Computed values

| formula | symmetry | system | experiment | functional | remark | result |
|---|---|---|---|---|---|---|
| ε-Ti2N | - | neutral titanium vacancy (V(Ti)), 24-atom cell, N-rich | - | r²SCAN | - | formation energy 1.67 eV |
| CsK3Cl4 | #221 | - | - | PET-MAD-S 1.6 (machine-learned potential) | - | transverse speed of sound in a polycrystal 2.037 km/s; elastic Debye temperature 206.2 K |
| TiMo | #65 | neutral molybdenum vacancy (V(Mo)), 32-atom cell | - | DFT-LDA | - | largest shift of a host atom 0.123 Å |
| BaCaF4 | R-3m | (11-20) surface, 8.3 Å film | - | PW91 | - | ionization potential 6.52 eV |
| wurtzite AlAs | P63mc | (10-10) surface, 14.0 Å film | bulk AlAs (F-43m): band gap = 2.16 eV (approximate) | HSE06@PBE | - | calculated band gap 2.17 eV |
| MnAl | P4/mmm | (110) surface, 7.7 Å film | - | GGA-PBEsol | - | calculated band gap 0.00 eV |
| fluorite-type PtAl2 | - | - | - | PW91 | - | density of states within about 0.2 eV of the Fermi level 0.398 states/eV per atom; mean Fermi velocity 9.861 10⁵ m/s |
| Ga2TeSe | R3m | sheet, 1 layer | - | DFT-LDA | - | hole mass (harmonic mean over directions) 0.182 m_e |
| Hf2S3Se | #156 | phosphorus on the sulfur site (P(S)) (site 1 of 3), 1 in 12 | - | DFT-LDA | doubtful | net spin moment of the cell 0.222 μB; largest spin moment on one atom 0.027 μB |
| TiNiCuZn | #99 | iron on the nickel site (Fe(Ni)), 25% Fe | - | DFT-LDA | - | density of states within about 0.4 eV of the Fermi level 0.748 states/eV per atom |
| TaNb3S4Se4 | #156 | - | - | DFT-LDA | doubtful | density of states within about 0.4 eV of the Fermi level 0.687 states/eV per atom |
| InGaAlAs3 | #186 | (10-10) slab, 10.6 Å film | - | PBEsol+D3(BJ) | - | calculated smallest direct gap 0.823 eV |